Computed values

When zinc-blende Si0.5Ge0.5 is calculated with GFN1-xTB (tight binding), the relative energy E_rel (reference: Pm structure) is 14.79 meV/atom.
We ran r²SCAN+rVV10 on ordered CdSe0.25Te0.75 (R3m) (remark: doubtful: it includes the strain energy of another functional's geometry) and found that its relative energy E_rel (reference: Pm structure) is 0.89 meV/atom.
When Zr2N2O (Pnma) is calculated with DFT-r2SCAN (remark: doubtful: it includes the strain energy of another functional's geometry), the relative energy E_rel (reference: Pm structure) is -27.83 meV/atom.
We ran vdW-DF on RuCo (Pm-3m) (remark: doubtful: it includes the strain energy of another functional's geometry) and found that its relative energy E_rel (reference: Pm structure) is 152.8 meV/atom.